DFT results

With r2SCAN meta-GGA, we obtain for an O atom (bonded to 3 In and 1 Zn; 3.03 Å from the defect) at interstitial H (charge -1; as H on metal; nearest metals In at 1.9 Å, In at 2.1 Å, Zn at 2.7 Å, Zn at 2.9 Å and In at 3.1 Å) in amorphous In-Ga-Zn-O (In:Ga:Zn = 5:1:6) (remark: not checked against measurements; a learned potential made the glass; usually not the lowest form at this charge; without the cell's charged background, about 0.2 eV higher per unit of positive charge; with the core hole its sign may differ) an initial-state O 1s binding-energy shift (relative to its element's mean in the defect-free film) of -0.40 eV and an initial-state O 1s binding-energy shift (relative to the same atom without the defect) of -0.07 eV.

Calculations on an O atom (bonded to 3 In and 1 Ga; 3.75 Å from the defect) at interstitial H (charge -1; as a hydroxyl; nearest metals In at 2.3 Å, In at 2.4 Å, In at 2.7 Å, In at 2.9 Å and In at 2.9 Å) in amorphous In-Ga oxide (In:Ga = 3:1) with r2SCAN meta-GGA (remark: not checked against measurements; a learned potential made the glass; metals trap two of the electrons, and in HSE06 such forms are almost never as stable as charge +1; without the cell's charged background, about 0.2 eV higher per unit of positive charge; with the core hole its sign may differ) yield an initial-state O 1s binding-energy shift (relative to its element's mean in the defect-free film) of 0.48 eV and an initial-state O 1s binding-energy shift (relative to the same atom without the defect) of -0.37 eV.